| compound | space group | system | functional | density of states within about 0.2 eV of the Fermi energy [states/eV per atom] | spin polarization near EF [%] | largest on-site spin moment [μB] |
|---|---|---|---|---|---|---|
| L10 MnGa | P4/mmm | (110)-oriented surface, 5.8 Å thin film | DFT (r2SCAN) | 0.571 | -45.85 | 3.794 |